Task: estimate the PET-MAD-S 1.6 (machine-learned potential) result for Ru4GeC3 (R3m) (remark: doubtful: it relaxed to a cell whose proportions differ from the given one's by over 8%).
Answer: volume per atom 13.1 Å^3/atom